DFT results

HSE06 run on 2H-WSe2 (#194) finished: absorption edge at α = 10 μm⁻¹ = 2.211 eV, reflectance at 589 nm = 37.95 %, index of refraction at 589 nm = 4.195, extinction coefficient at 589 nm = 0.238, index of refraction at 193 nm = 2.455, extinction coefficient at 193 nm = 2.726 [experiment: refractive index = 4.5 (at 589 nm, only one index listed)]
evGW0@r2SCAN run on Y3AsS3 (#8), lattice parameters set to In3AsS3 values finished: absorption edge at α = 10 μm⁻¹ = 3.180 eV, reflectance at 589 nm = 18.84 %, index of refraction at 589 nm = 2.534, extinction coefficient at 589 nm = 0.000, index of refraction at 193 nm = 2.090, extinction coefficient at 193 nm = 1.687
r2SCAN+D3(BJ) run on GaAlSe2 (P-6m2), -3% biaxial strain in the (0001) plane finished: absorption edge at α = 10 μm⁻¹ = 3.116 eV, reflectance at 589 nm = 23.76 %, index of refraction at 589 nm = 2.902, extinction coefficient at 589 nm = 0.000, index of refraction at 193 nm = 2.054, extinction coefficient at 193 nm = 2.256
MS0 run on NaScW2O8 (#164), lattice parameters set to NaAlW2O8 values finished: absorption edge at α = 10 μm⁻¹ = 4.819 eV, reflectance at 589 nm = 11.75 %, index of refraction at 589 nm = 2.043, extinction coefficient at 589 nm = 0.000, index of refraction at 193 nm = 2.062, extinction coefficient at 193 nm = 1.080
sX-LDA run on ThCuNO (P4/nmm) finished: absorption edge at α = 10 μm⁻¹ = 3.249 eV, reflectance at 589 nm = 25.97 %, index of refraction at 589 nm = 3.055, extinction coefficient at 589 nm = 0.254, index of refraction at 193 nm = 2.990, extinction coefficient at 193 nm = 1.762
PBEsol0 run on CsK2TlCl4 (#10), (010) plane strained biaxially by +0.5% finished: absorption edge at α = 10 μm⁻¹ = 5.963 eV, reflectance at 589 nm = 6.172 %, index of refraction at 589 nm = 1.661, extinction coefficient at 589 nm = 0.000, index of refraction at 193 nm = 2.229, extinction coefficient at 193 nm = 0.389
PBEsol+D3(BJ) run on cubic perovskite CsCdF3 (Pm-3m) finished: absorption edge at α = 10 μm⁻¹ = 5.583 eV, reflectance at 589 nm = 6.487 %, index of refraction at 589 nm = 1.683, extinction coefficient at 589 nm = 0.000, index of refraction at 193 nm = 2.016, extinction coefficient at 193 nm = 0.481
r2SCAN run on Be8CoIrAl2 (P-4m2) finished: absorption edge at α = 10 μm⁻¹ = 1.088 eV, reflectance at 589 nm = 48.55 %, index of refraction at 589 nm = 4.746, extinction coefficient at 589 nm = 1.971, index of refraction at 193 nm = 2.066, extinction coefficient at 193 nm = 2.608
GW (G0W0@HSE06) run on Y2ScAlO6 (#148) finished: absorption edge at α = 10 μm⁻¹ = 7.558 eV, reflectance at 589 nm = 10.06 %, index of refraction at 589 nm = 1.929, extinction coefficient at 589 nm = 0.000, index of refraction at 193 nm = 2.278, extinction coefficient at 193 nm = 0.000
r2SCAN run on BeNa2GeS4 (#82) finished: absorption edge at α = 10 μm⁻¹ = 3.844 eV, reflectance at 589 nm = 15.82 %, index of refraction at 589 nm = 2.321, extinction coefficient at 589 nm = 0.000, index of refraction at 193 nm = 2.299, extinction coefficient at 193 nm = 1.254
BLYP run on Mg4SSe2Te (#39) finished: absorption edge at α = 10 μm⁻¹ = 3.691 eV, reflectance at 589 nm = 17.65 %, index of refraction at 589 nm = 2.449, extinction coefficient at 589 nm = 0.034, index of refraction at 193 nm = 1.904, extinction coefficient at 193 nm = 1.742
RS-DDH run on KBaP (#216) finished: absorption edge at α = 10 μm⁻¹ = 2.895 eV, reflectance at 589 nm = 20.39 %, index of refraction at 589 nm = 2.647, extinction coefficient at 589 nm = 0.002, index of refraction at 193 nm = 1.310, extinction coefficient at 193 nm = 1.455